With RPBE ΔSCF on r2SCAN+rVV10 geometries, we obtain for a surface Ru atom (bonded to 9 Ru, and to Cl of the adsorbate; 1.2 Å below the adsorbate-free surface's top heavy atom) beside intact adsorbed SiH2Cl2 on Ru(0001) surface with a 1/4 ML p(2×2) oxygen adlayer in hcp hollow sites (0.99 nm⁻² coverage) (remark: its lab check passed, but had no case like this; at best metastable, as a reacted form is lower) a Ru 3d5/2 binding energy (referenced to the Fermi level, calibrated to one measured line) of 279.62 eV and a ΔBE(Ru 3d5/2) vs. the substrate peak of -0.37 eV.